Calculations on the (11-20) face of PbSnSSe (space group R3m) (6.3 Å film) with DFT-PBEsol yield an average nearest-neighbor distance of 2.640 Å, a geometric slab thickness excluding atomic radii of 4.117 Å and a smallest interatomic separation of 2.424 Å.